DFT results

We ran r2SCAN+rVV10 on an intermetallic NbPd(110) slab in P4/mmm, No. 123 (9.8 Å thin film) (remark: doubtful: it includes the strain energy of another functional's geometry) and found that its specific surface energy is 2.56 J/m^2.